Calculated properties

alpha-quartz silicon dioxide [P3₂21], vacancy–Hf complex (V(O)–Hf(Si)), charge 0, atom: Hf with 3 O at 1.90 to 1.92 Å, part of the defect; DFT-r2SCAN (remark: the vacancy's electrons may be shared out unevenly); ground-state q_Bader(Hf): 2.37 e
melt-quenched amorphous InGaZnO₄ (quench rate 270 K/ps), O atom (bonded to 2 In and 2 Zn at 1.95 to 2.24 Å), melt-quench model no. 5, without defects; DFT-r2SCAN (remark: such values missed their lab check; a learned potential made the glass); C_Q (e²qQ/h) of ¹⁷O: -2.71 MHz; quadrupole asymmetry parameter η: 0.18
monoclinic hafnium dioxide, F–C complex (F(O)–C(O)), charge 0, spin 1/2, on the O site with 4 Hf at a mean 2.20 Å and the O site with 3 Hf at a mean 2.08 Å, about C1 symmetry, nucleus: O with 4 Hf at 2.15 to 2.29 Å, 2.57 Å from the atom with the most spin; DFT-HSE06 (remark: this charge is never the stable one); smallest-magnitude principal value of the ¹⁷O hyperfine tensor: -17.2 MHz; principal component of A(¹⁷O) with the second-largest magnitude: -17.6 MHz; ¹⁷O A-tensor eigenvalue of largest magnitude: -47.7 MHz; core contribution to the ¹⁷O Fermi contact term: 7.92 MHz
step from cyclo[C(CC)CCHCCHCH]* and O* (initial state) to cyclo[C(CC)CCCCHCH]* and OH* (final state) on the Ru(10-11) facet; RPBE//rev-vdW-DF2; ETS − EIS, with the reactants adsorbed separately as the initial state: 1.68 eV
adsorbate-free Si(001)-(2×1) strained biaxially by −3.0% in the surface plane, reaction SiH2Cl2(g) → SiHCl2* + H* (dissociative adsorption) at the two atoms of one dimer (bare Si and bare Si), 2.22 nm² surface cell; HSE06-D3(BJ)//r2SCAN+rVV10 (remark: not checked against measurements); adsorption energy before reaction, E(adsorbed) − E(separated): -0.65 eV; energy change on going from the separated reactants to the product: -2.48 eV